Calculated properties

Task: estimate the PBE bands corrected to HSE06 with PBE electron-phonon scattering, in an energy-diffusion equation result for a 20 µm thick 3C-AlGaN<sub>2</sub> layer doped at 4 × 10¹⁵ cm⁻³.
Answer: field giving 10⁴ impact ionizations per electron per centimeter 3.75 MV/cm

Task: estimate the PBE bands corrected to HSE06 with PBE electron-phonon scattering, in an energy-diffusion equation result for a 10 µm thick 4H-C layer doped at 1 × 10¹⁶ cm⁻³.
Answer: field giving 10⁴ impact ionizations per electron per centimeter 6.29 MV/cm

Q: What does PBE bands corrected to HSE06 with PBE electron-phonon scattering, in an energy-diffusion equation give for 4H-AlGaN<sub>2</sub> (thickness 20 µm, doping 2e15 cm⁻³)?
A: The field giving 10⁴ impact ionizations per electron per centimeter is 5.59 MV/cm.

Task: estimate the PBE bands corrected to HSE06 with PBE electron-phonon scattering, in an energy-diffusion equation result for a 20 µm thick 3C-BP layer doped at 3 × 10¹⁵ cm⁻³.
Answer: field giving 10⁴ impact ionizations per electron per centimeter 0.963 MV/cm

Task: estimate the PBE bands corrected to HSE06 with PBE electron-phonon scattering, in an energy-diffusion equation result for 40 µm of 4H-GaN, doped to 2e15 cm⁻³.
Answer: field giving 10⁴ impact ionizations per electron per centimeter 3.99 MV/cm